{"compound": "rock-salt NZr", "system": "Mg_Zr defect", "method": "RPBE", "remark": "not checked against measurements", "relaxation volume ΔV_rel [Å³]": -2.5, "rate of change of formation energy with (001) in-plane biaxial tensile strain [meV/%]": 57, "dE_f/dε (uniaxial stress ∥ [100], tensile ε > 0) [meV/%]": 24}
{"compound": "WSi2", "space_group": "I4/mmm", "system": "interstitial Ni", "method": "r²SCAN", "remark": "not checked against measurements; may not be converged with the cell's size", "solution energy of Ni relative to bulk Ni [eV]": 1.78}
{"compound": "bare Ru(0001)", "system": "surface Ru atom (bonded to H and 9 Ru; level with the adsorbate-free surface's top heavy atom; one of 2 alike) beside reacted (benzene)(1,3-cyclohexadiene)ruthenium (split into C12H13Ru (on Ru) and H (on Ru)), coverage 0.99 per nm²", "method": "RPBE ΔSCF on r2SCAN+rVV10 geometries", "remark": "its lab check passed, but had no case like this; other products may be lower", "Ru 3d5/2 binding energy (referenced to the Fermi level, calibrated to one measured line) [eV]": 279.65, "Ru 3d5/2 binding energy shift relative to the substrate peak [eV]": -0.35}
{"compound": "low-density amorphous structure of InGaZnO4 at 5.53 grams per cubic centimetre", "system": "O atom (bonded to 1 Ga and 2 Zn; to 1 In, 1 Ga and 2 Zn without the defect; 2.66 Å from the defect) at an O vacancy holding one H (charge +1; as H on metal; the missing O was bonded to 1 Ga and 2 Zn; nearest metals Ga at 1.7 Å, Zn at 2.0 Å, Ga at 3.0 Å, Zn at 3.1 Å and Ga at 3.7 Å)", "method": "LAK on r2SCAN geometries", "remark": "such values missed their lab check; a learned potential made the glass", "¹⁷O C_Q [MHz]": 4.75}